Calculated properties

Compound & System & Theory & Remark & Transition level above valence band of amorphous InGaZnO4 (+2/+1) [eV] \\
\hline
V_O+NH near the interface of amorphous SiO2 on amorphous InGaZnO4 & at a depth of 2.2 Å in amorphous InGaZnO4 from interface 1 & HISS & one site in one model; a metastable level in HSE06; the glass itself may hold the carrier; includes a wider rearrangement of the stack; the same calculation in HSE06 missed its lab check & 2.62 \\